Relaxed structures from a DFT study of an ordered alloy with Ga on 1 of 8 In sites in InP (F-43m); neutral In7GaP8 cell of symmetry F-43m, in tension along [111]

They can include metastable forms, forms that only their symmetry keeps from distorting, and reference structures, such as a clean host or a free molecule. Many lattices were held, and may come from another functional.

The crystal with its guest (In7GaP8), relaxed in r2SCAN with its tensile strain held at 1% and its other strains free:
{"group": "R3m", "cell": {"a": 8.256, "c": 20.469}, "sites": [["Ga", "3a", 0, 0, 0], ["In", "3a", 0, 0, 0.5004], ["In", "9b", 0.0004, 0.5002, 0.0003], ["In", "9b", 0.167, 0.334, 0.8338], ["P", "3a", 0, 0, 0.1192], ["P", "3a", 0, 0, 0.6246], ["P", "9b", 0.0001, 0.5, 0.1247], ["P", "9b", 0.0142, 0.5071, 0.6265]]}

The crystal with its guest (In7GaP8), relaxed in r2SCAN with its tensile strain held at 2.5% and its other strains free:
{"group": "R3m", "cell": {"a": 8.231, "c": 20.773}, "sites": [["Ga", "3a", 0, 0, 0], ["In", "3a", 0, 0, 0.5009], ["In", "9b", 0.0003, 0.5001, 0.0008], ["In", "9b", 0.1671, 0.3341, 0.8341], ["P", "3a", 0, 0, 0.1188], ["P", "3a", 0, 0, 0.6242], ["P", "9b", 0.0001, 0.5, 0.1243], ["P", "9b", 0.0138, 0.5069, 0.6261]]}

The crystal with its guest (In7GaP8), relaxed in r2SCAN with its tensile strain held at 5% and its other strains free:
{"group": "R3m", "cell": {"a": 8.193, "c": 21.28}, "sites": [["Ga", "3a", 0, 0, 0.9997], ["In", "3a", 0, 0, 0.5017], ["In", "9b", 0.0001, 0.5, 0.0017], ["In", "9b", 0.1673, 0.3346, 0.8346], ["P", "3a", 0, 0, 0.118], ["P", "3a", 0, 0, 0.6237], ["P", "9b", 0.0001, 0.5001, 0.1239], ["P", "9b", 0.0133, 0.5066, 0.6255]]}

The crystal with its guest (In7GaP8), relaxed in r2SCAN with its tensile strain held at 7.5% and its other strains free:
{"group": "R3m", "cell": {"a": 8.161, "c": 21.787}, "sites": [["Ga", "3a", 0, 0, 0.9989], ["In", "3a", 0, 0, 0.5023], ["In", "9b", 0.1667, 0.3335, 0.3357], ["In", "9b", 0.1676, 0.3351, 0.8348], ["P", "3a", 0, 0, 0.1176], ["P", "3a", 0, 0, 0.6234], ["P", "9b", 0.0002, 0.5001, 0.1236], ["P", "9b", 0.0126, 0.5063, 0.6252]]}

The crystal with its guest (In7GaP8), relaxed in r2SCAN with its tensile strain held at 10% and its other strains free:
{"group": "R3m", "cell": {"a": 8.139, "c": 22.293}, "sites": [["Ga", "3a", 0, 0, 0.9979], ["In", "3a", 0, 0, 0.5027], ["In", "9b", 0.1668, 0.3335, 0.3363], ["In", "9b", 0.1678, 0.3357, 0.8348], ["P", "3a", 0, 0, 0.1177], ["P", "3a", 0, 0, 0.6233], ["P", "9b", 0.0001, 0.5001, 0.1235], ["P", "9b", 0.012, 0.506, 0.625]]}

The crystal with its guest (In7GaP8), relaxed in r2SCAN with its tensile strain held at 12.5% and its other strains free:
{"group": "R3m", "cell": {"a": 8.12, "c": 22.8}, "sites": [["Ga", "3a", 0, 0, 0.0036], ["In", "3a", 0, 0, 0.4973], ["In", "9b", 0.0007, 0.5003, 0.9968], ["In", "9b", 0.0028, 0.5014, 0.4986], ["P", "3a", 0, 0, 0.3769], ["P", "3a", 0, 0, 0.8816], ["P", "9b", 0.1668, 0.3335, 0.2099], ["P", "9b", 0.1723, 0.3446, 0.7082]]}

The crystal with its guest (In7GaP8), relaxed in r2SCAN with its tensile strain held at 15% and its other strains free:
{"group": "R3m", "cell": {"a": 8.118, "c": 23.307}, "sites": [["Ga", "3a", 0, 0, 0.9868], ["In", "3a", 0, 0, 0.501], ["In", "9b", 0.1684, 0.3369, 0.3373], ["In", "9b", 0.169, 0.3381, 0.835], ["P", "3a", 0, 0, 0.1231], ["P", "3a", 0, 0, 0.6233], ["P", "9b", 0.0075, 0.5037, 0.6254], ["P", "9b", 0.1674, 0.3349, 0.4575]]}

The crystal with its guest (In7GaP8), relaxed in r2SCAN with its tensile strain held at 17.5% and its other strains free:
{"group": "R3m", "cell": {"a": 8.111, "c": 23.813}, "sites": [["Ga", "3a", 0, 0, 0.979], ["In", "3a", 0, 0, 0.4983], ["In", "9b", 0.169, 0.3379, 0.8365], ["In", "9b", 0.1699, 0.3398, 0.3375], ["P", "3a", 0, 0, 0.1286], ["P", "3a", 0, 0, 0.6233], ["P", "9b", 0.0052, 0.5026, 0.6252], ["P", "9b", 0.1687, 0.3375, 0.4577]]}

The crystal with its guest (In7GaP8), relaxed in r2SCAN with its tensile strain held at 13.75% and its other strains free:
{"group": "R3m", "cell": {"a": 8.117, "c": 23.053}, "sites": [["Ga", "3a", 0, 0, 0.0075], ["In", "3a", 0, 0, 0.4977], ["In", "9b", 0.0018, 0.5009, 0.9964], ["In", "9b", 0.0038, 0.5019, 0.4986], ["P", "3a", 0, 0, 0.3766], ["P", "3a", 0, 0, 0.88], ["P", "9b", 0.0004, 0.5002, 0.8762], ["P", "9b", 0.1715, 0.3429, 0.7081]]}

The crystal with its guest (In7GaP8), relaxed in PBEsol with its tensile strain held at 1% and its other strains free:
{"group": "R3m", "cell": {"a": 8.219, "c": 20.381}, "sites": [["Ga", "3a", 0, 0, 0], ["In", "3a", 0, 0, 0.5004], ["In", "9b", 0.0006, 0.5003, 0.0003], ["In", "9b", 0.1671, 0.3341, 0.8338], ["P", "3a", 0, 0, 0.1193], ["P", "3a", 0, 0, 0.6246], ["P", "9b", 0, 0.5, 0.1247], ["P", "9b", 0.0139, 0.507, 0.6264]]}

The crystal with its guest (In7GaP8), relaxed in PBEsol with its tensile strain held at 2.5% and its other strains free:
{"group": "R3m", "cell": {"a": 8.192, "c": 20.684}, "sites": [["Ga", "3a", 0, 0, 0], ["In", "3a", 0, 0, 0.4991], ["In", "9b", 0.001, 0.5005, 0.4991], ["In", "9b", 0.1669, 0.3338, 0.3325], ["P", "3a", 0, 0, 0.3758], ["P", "3a", 0, 0, 0.8812], ["P", "9b", 0.1667, 0.3334, 0.209], ["P", "9b", 0.1735, 0.347, 0.7073]]}

The crystal with its guest (In7GaP8), relaxed in PBEsol with its tensile strain held at 5% and its other strains free:
{"group": "R3m", "cell": {"a": 8.155, "c": 21.188}, "sites": [["Ga", "3a", 0, 0, 0.9999], ["In", "3a", 0, 0, 0.5017], ["In", "9b", 0.0002, 0.5001, 0.0017], ["In", "9b", 0.1674, 0.3348, 0.8347], ["P", "3a", 0, 0, 0.1181], ["P", "3a", 0, 0, 0.6236], ["P", "9b", 0, 0.5, 0.1238], ["P", "9b", 0.0131, 0.5066, 0.6254]]}

The crystal with its guest (In7GaP8), relaxed in PBEsol with its tensile strain held at 7.5% and its other strains free:
{"group": "R3m", "cell": {"a": 8.122, "c": 21.693}, "sites": [["Ga", "3a", 0, 0, 0.0006], ["In", "3a", 0, 0, 0.4976], ["In", "9b", 0.0019, 0.5009, 0.4983], ["In", "9b", 0.1667, 0.3334, 0.331], ["P", "3a", 0, 0, 0.3767], ["P", "3a", 0, 0, 0.8824], ["P", "9b", 0.1667, 0.3335, 0.2099], ["P", "9b", 0.1729, 0.3459, 0.7083]]}

The crystal with its guest (In7GaP8), relaxed in PBEsol with its tensile strain held at 10% and its other strains free:
{"group": "R3m", "cell": {"a": 8.093, "c": 22.197}, "sites": [["Ga", "3a", 0, 0, 0.9985], ["In", "3a", 0, 0, 0.5028], ["In", "9b", 0.0001, 0.5, 0.003], ["In", "9b", 0.1679, 0.3357, 0.8351], ["P", "3a", 0, 0, 0.1173], ["P", "3a", 0, 0, 0.6231], ["P", "9b", 0.0001, 0.5001, 0.1233], ["P", "9b", 0.0118, 0.5059, 0.6247]]}

The crystal with its guest (In7GaP8), relaxed in PBEsol with its tensile strain held at 12.5% and its other strains free:
{"group": "R3m", "cell": {"a": 8.074, "c": 22.702}, "sites": [["Ga", "3a", 0, 0, 0.0029], ["In", "3a", 0, 0, 0.4969], ["In", "9b", 0.0003, 0.5001, 0.9966], ["In", "9b", 0.0028, 0.5014, 0.4983], ["P", "3a", 0, 0, 0.377], ["P", "3a", 0, 0, 0.8825], ["P", "9b", 0.1668, 0.3336, 0.21], ["P", "9b", 0.1722, 0.3443, 0.7086]]}

The crystal with its guest (In7GaP8), relaxed in PBEsol with its tensile strain held at 15% and its other strains free:
{"group": "R3m", "cell": {"a": 8.068, "c": 23.206}, "sites": [["Ga", "3a", 0, 0, 0.9946], ["In", "3a", 0, 0, 0.5029], ["In", "9b", 0.1672, 0.3343, 0.3367], ["In", "9b", 0.1684, 0.3367, 0.8346], ["P", "3a", 0, 0, 0.119], ["P", "3a", 0, 0, 0.6234], ["P", "9b", 0.0003, 0.5001, 0.1235], ["P", "9b", 0.0099, 0.505, 0.6252]]}

The crystal with its guest (In7GaP8), relaxed in PBEsol with its tensile strain held at 17.5% and its other strains free:
{"group": "R3m", "cell": {"a": 8.067, "c": 23.711}, "sites": [["Ga", "3a", 0, 0, 0.0196], ["In", "3a", 0, 0, 0.5019], ["In", "9b", 0.005, 0.5025, 0.4965], ["In", "9b", 0.0065, 0.5032, 0.9957], ["P", "3a", 0, 0, 0.377], ["P", "3a", 0, 0, 0.8728], ["P", "9b", 0.0048, 0.5024, 0.8758], ["P", "9b", 0.1687, 0.3375, 0.7084]]}

The crystal with its guest (In7GaP8), relaxed in PBEsol with its tensile strain held at 16.25% and its other strains free:
{"group": "R3m", "cell": {"a": 8.068, "c": 23.458}, "sites": [["Ga", "3a", 0, 0, 0.9848], ["In", "3a", 0, 0, 0.5003], ["In", "9b", 0.169, 0.338, 0.3377], ["In", "9b", 0.1693, 0.3385, 0.8361], ["P", "3a", 0, 0, 0.124], ["P", "3a", 0, 0, 0.6231], ["P", "9b", 0.0056, 0.5028, 0.6248], ["P", "9b", 0.1681, 0.3363, 0.4573]]}

The crystal with its guest (In7GaP8), relaxed in PBEsol with its tensile strain held at 15.62% and its other strains free:
{"group": "R3m", "cell": {"a": 8.065, "c": 23.331}, "sites": [["Ga", "3a", 0, 0, 0.0121], ["In", "3a", 0, 0, 0.4987], ["In", "9b", 0.0034, 0.5017, 0.9958], ["In", "9b", 0.0049, 0.5024, 0.4977], ["P", "3a", 0, 0, 0.377], ["P", "3a", 0, 0, 0.8779], ["P", "9b", 0.0019, 0.5009, 0.8762], ["P", "9b", 0.17, 0.34, 0.7084]]}

The crystal with its guest (In7GaP8), relaxed in PBEsol with its tensile strain held at 14.28% and its other strains free:
{"group": "R3m", "cell": {"a": 8.07, "c": 23.061}, "sites": [["Ga", "3a", 0, 0, 0.0051], ["In", "3a", 0, 0, 0.4972], ["In", "9b", 0.0009, 0.5005, 0.9966], ["In", "9b", 0.0033, 0.5017, 0.4986], ["P", "3a", 0, 0, 0.3767], ["P", "3a", 0, 0, 0.8812], ["P", "9b", 0.1667, 0.3335, 0.2098], ["P", "9b", 0.1717, 0.3434, 0.7082]]}

The crystal with its guest (In7GaP8), relaxed in RPBE with its tensile strain held at 1% and its other strains free:
{"group": "R3m", "cell": {"a": 8.413, "c": 20.855}, "sites": [["Ga", "3a", 0, 0, 0], ["In", "3a", 0, 0, 0.5003], ["In", "9b", 0.0002, 0.5001, 0.0003], ["In", "9b", 0.1669, 0.3337, 0.8336], ["P", "3a", 0, 0, 0.1196], ["P", "3a", 0, 0, 0.6247], ["P", "9b", 0.0001, 0.5001, 0.1248], ["P", "9b", 0.0134, 0.5067, 0.6264]]}

The crystal with its guest (In7GaP8), relaxed in RPBE with its tensile strain held at 2.5% and its other strains free:
{"group": "R3m", "cell": {"a": 8.39, "c": 21.165}, "sites": [["Ga", "3a", 0, 0, 0], ["In", "3a", 0, 0, 0.5008], ["In", "9b", 0.0001, 0.5, 0.0008], ["In", "9b", 0.1669, 0.3338, 0.834], ["P", "3a", 0, 0, 0.1192], ["P", "3a", 0, 0, 0.6243], ["P", "9b", 0.0002, 0.5001, 0.1244], ["P", "9b", 0.0132, 0.5066, 0.6261]]}

The crystal with its guest (In7GaP8), relaxed in RPBE with its tensile strain held at 5% and its other strains free:
{"group": "R3m", "cell": {"a": 8.359, "c": 21.681}, "sites": [["Ga", "3a", 0, 0, 0.0005], ["In", "3a", 0, 0, 0.4985], ["In", "9b", 0, 0.5, 0.9985], ["In", "9b", 0.001, 0.5005, 0.499], ["P", "3a", 0, 0, 0.3761], ["P", "3a", 0, 0, 0.8814], ["P", "9b", 0.1668, 0.3335, 0.2093], ["P", "9b", 0.173, 0.3461, 0.7077]]}

The crystal with its guest (In7GaP8), relaxed in RPBE with its tensile strain held at 7.5% and its other strains free:
{"group": "R3m", "cell": {"a": 8.33, "c": 22.197}, "sites": [["Ga", "3a", 0, 0, 0.0014], ["In", "3a", 0, 0, 0.4979], ["In", "9b", 0.0002, 0.5001, 0.9979], ["In", "9b", 0.0015, 0.5008, 0.4989], ["P", "3a", 0, 0, 0.3763], ["P", "3a", 0, 0, 0.8816], ["P", "9b", 0.1668, 0.3336, 0.2095], ["P", "9b", 0.1727, 0.3454, 0.708]]}

The crystal with its guest (In7GaP8), relaxed in RPBE with its tensile strain held at 10% and its other strains free:
{"group": "R3m", "cell": {"a": 8.311, "c": 22.714}, "sites": [["Ga", "3a", 0, 0, 0.0025], ["In", "3a", 0, 0, 0.4978], ["In", "9b", 0.0005, 0.5003, 0.9976], ["In", "9b", 0.0019, 0.5009, 0.4989], ["P", "3a", 0, 0, 0.3764], ["P", "3a", 0, 0, 0.8812], ["P", "9b", 0.1668, 0.3336, 0.2096], ["P", "9b", 0.1725, 0.345, 0.708]]}

The crystal with its guest (In7GaP8), relaxed in RPBE with its tensile strain held at 15% and its other strains free:
{"group": "R3m", "cell": {"a": 8.296, "c": 23.746}, "sites": [["Ga", "3a", 0, 0, 0.9826], ["In", "3a", 0, 0, 0.4984], ["In", "9b", 0.1691, 0.3382, 0.8356], ["In", "9b", 0.1694, 0.3387, 0.337], ["P", "3a", 0, 0, 0.1268], ["P", "3a", 0, 0, 0.6238], ["P", "9b", 0.0066, 0.5033, 0.6256], ["P", "9b", 0.1684, 0.3368, 0.458]]}

The crystal with its guest (In7GaP8), relaxed in RPBE with its tensile strain held at 13.75% and its other strains free:
{"group": "R3m", "cell": {"a": 8.301, "c": 23.488}, "sites": [["Ga", "3a", 0, 0, 0.0122], ["In", "3a", 0, 0, 0.4997], ["In", "9b", 0.0036, 0.5018, 0.9966], ["In", "9b", 0.0044, 0.5022, 0.4985], ["P", "3a", 0, 0, 0.3763], ["P", "3a", 0, 0, 0.8764], ["P", "9b", 0.0018, 0.5009, 0.8756], ["P", "9b", 0.1707, 0.3414, 0.7077]]}

The crystal with its guest (In7GaP8), relaxed in RPBE with its tensile strain held at 12.5% and its other strains free:
{"group": "R3m", "cell": {"a": 8.3, "c": 23.23}, "sites": [["Ga", "3a", 0, 0, 0.0068], ["In", "3a", 0, 0, 0.4984], ["In", "9b", 0.0017, 0.5009, 0.9971], ["In", "9b", 0.0032, 0.5016, 0.499], ["P", "3a", 0, 0, 0.3763], ["P", "3a", 0, 0, 0.8792], ["P", "9b", 0.0004, 0.5002, 0.8759], ["P", "9b", 0.1717, 0.3433, 0.7077]]}
